Calculations on a surface Mo atom (bonded to 10 Mo, and to Co of the adsorbate; level with the adsorbate-free surface's top heavy atom; one of 4 alike) beside the adsorbed product of the step CoCp2 → Co(C5H5)* + C5H5* on bare Mo(110) surface (coverage 0.89 × 10¹⁴ cm⁻²) with PBEsol ΔSCF on r2SCAN+rVV10 geometries (remark: its lab check passed, but had no case like this; the product may have lower forms) yield an EB(Mo 3d5/2) (EF = 0, calibrated to one experimental line) of 227.72 eV and a Mo 3d5/2 CLS relative to the substrate component of -0.17 eV.